Computed values

rhombohedral BaTiO3 (R3m) | PBE | ΔE$_{f}$ -3.10 eV per atom [experiment: BaTiO3 (P4mm): formation enthalpy -1659.8 kJ/mol (298 K)]
B$_{2}$SbN (P$\bar{4}$m2, no. 115) | PET-OMAD-S (machine-learned potential) | ΔE$_{f}$ 0.52 eV per atom